When the reaction Mo(OH)* + H* → Mo* + H2O* on Si-terminated tetragonal MoSi2(112) is calculated with rev-vdW-DF2 (remark: this method puts whole depositions too far uphill), the reaction energy E_rxn, non-interacting separate adsorbates is 1.60 eV.
We ran r2SCAN+rVV10 on the reaction BuPO3H2 → O2P(OH)Bu* + H* (by O-H scission, opening one of the surface's Si-O bonds; BuPO3H2 = butylphosphonic acid) on methylated amorphous SiO2 (a model of SiOCH), with 2.8 Si-CH3 and 1.4 OH per nm² (1.45 nm² cell) (remark: not checked against measurements; one patch of a glass that a learned potential made; the slab may have a lower form) and found that its reaction energy from the separated reactants to the adsorbed products is -0.59 eV.
When the splitting of surface-bound SiH into adsorbed hydrogen and silicon atoms on Ru(0001) is calculated with optB88-vdW//rev-vdW-DF2 (remark: not checked against measurements), the reaction energy E_rxn, non-interacting separate adsorbates is -0.18 eV.
When the reaction HfCl4 → HfCl3* + Cl* at a full inhibitor layer of ethanethiol (bound by EtSH → C2H5S* + ½ H2; 6.1 per nm²) on clean Cu(111) (1.48 nm² periodic slab model) is calculated with rev-vdW-DF2//r2SCAN+rVV10 (remark: not checked against measurements; a product has no bond to the surface, and might desorb; includes a rearrangement of the surface; the inhibitors move aside, over an unknown barrier), the reaction energy from the separated reactants to the adsorbed products is 0.14 eV.
We ran optB88-vdW//rev-vdW-DF2 on H transfer from Mo(acac)2* to the Mo(321) surface to give Mo(CH3C(O)CHC(CH2)O)(acac)* + H* (acac: acetylacetonate) (remark: this method puts whole depositions too far uphill) and found that its reaction energy E_rxn, non-interacting separate adsorbates is -0.78 eV.
When the reaction MoCl5 → MoCl4* + Cl* at a full inhibitor layer of isopropanol (bound by iPrOH → C3H7O* + ½ H2; 4.0 per nm²), less one molecule per cell, on clean W(110) (1.48 nm² periodic slab model) is calculated with r2SCAN+rVV10 (remark: not checked against measurements; other bonds change too; the inhibitors move aside, over an unknown barrier), the reaction energy from the separated reactants to the adsorbed products is -5.98 eV.
When surface decomposition of CH3N(CH2)CH3* to CH3N(CH2)CH2* + H* on the Al termination of RuAl(100) is calculated with RPBE//rev-vdW-DF2 (remark: not checked against measurements), the reaction energy E_rxn, non-interacting separate adsorbates is 0.14 eV.
We ran r2SCAN+rVV10//rev-vdW-DF2 on the reaction Al(CH3)3F* → Al(CH3)2F* + CH3* on Rh(111) (remark: this method puts whole depositions too far uphill; a bond is so stretched that an adsorbate may be little more than its pieces; a pose with a barely broken bond is lower; the slab's lower magnetic state isn't used) and found that its reaction energy E_rxn, non-interacting separate adsorbates is -1.75 eV.
We ran optB88-vdW//rev-vdW-DF2 on the reaction cyclo[CH(SiI)CHCHCHCH]* → (Cp)* + SiI* on Si-terminated Mo3Si(110) (remark: not checked against measurements) and found that its reaction energy E_rxn, non-interacting separate adsorbates is 0.02 eV.
We ran rev-vdW-DF2 on r2SCAN+rVV10 geometries on the reaction Y-O + H2O → Y-OH + H-O of one molecule with one Y-O bond in a-Y2Si2O7 (site: one bond selected for low TS energy, length: 2.32 Å, attacked Y neighbours: 8 O, leaving O neighbours: 1 Si + 2 Y, angles to the bond at O: 100°, 163°) (remark: the same calculation in r2SCAN+rVV10 missed its lab check on reaction energies; a learned potential made the glass; other bonds change too; the search is unsure in glasses with a metal; the attacked bond doesn't fully break) and found that its reaction energy ΔE referenced to the isolated molecule and the bare glass, negative if favorable is -1.20 eV.
We ran HSE06-D3(BJ)//r2SCAN+rVV10 on the reaction O-[C3H9Si]* + Hf(MeCp)2Me(OMe) → O-Hf(MeCp)2(OMe)* + [C3H9Si]Me (Hf(MeCp)2Me(OMe) = methoxo(methyl)bis(methylcyclopentadienyl)hafnium) at a full inhibitor layer of (dimethylamino)trimethylsilane (bound by SiMe3(NMe2) + H* → SiC3H9* + C2H7N; 2.5 per nm²), less one molecule per cell, on a-HfO2 (6.7 OH/nm²) (1.19 nm² periodic slab model) (remark: not checked against measurements; one patch of a glass that a learned potential made) and found that its reaction energy from the separated reactants to the adsorbed products is -1.74 eV and its overall reaction energy, separated reactants to separated products is -1.04 eV.
When the reaction Ir(MeCp)(cod)* → Ir(cod)* + (MeCp)* on Ir(111) (cod: 1,5-cyclooctadiene) is calculated with RPBE//rev-vdW-DF2 (remark: this method puts whole depositions too far uphill), the reaction energy E_rxn, non-interacting separate adsorbates is -2.00 eV.
We ran optB88-vdW//r2SCAN+rVV10 on the reaction O-H* + RuCpEt(CO)2 → O-Ru(C5H5)(CO)2* + C2H6 (RuCpEt(CO)2 = dicarbonyl(cyclopentadienyl)(ethyl)ruthenium) on O-covered TiN(111) (1 ML O in the sites the next N layer would occupy), 1/3 of the O carrying H (0.93 nm² periodic slab model) (remark: not checked against measurements) and found that its overall reaction energy, separated reactants to separated products is -1.06 eV.
When CH3CHCHC* → CH3CCHC* + H* on Co/Si-terminated CoSi(100) is calculated with optB88-vdW//rev-vdW-DF2 (remark: not checked against measurements), the reaction energy E_rxn, non-interacting separate adsorbates is 0.29 eV.
We ran optB88-vdW//rev-vdW-DF2 on the reaction CHCHCO* + O* → CCHCO* + OH* on Ni(111) (remark: not checked against measurements) and found that its reaction energy E_rxn, non-interacting separate adsorbates is 0.30 eV.
When the reaction C5H13O2Si* + H* → C3H8 + C2H6O2Si* at a full inhibitor layer of trimethoxy(propyl)silane (bound by Si(nPr)(OMe)3 + H* → SiC5H13O2* + CH4O; 2.0 per nm²) on amorphous TiO2 with 4.1 OH per nm² (1.46 nm² cell) is calculated with optB88-vdW//r2SCAN+rVV10 (remark: r2SCAN+rVV10 missed its lab check on layers' densities and losses; one patch of a glass that a learned potential made; other bonds change too), the reaction energy with products adsorbed is 0.02 eV, the reaction energy after desorption of the gaseous product is 0.40 eV and the reaction energy for desorption of the gaseous product is 0.38 eV.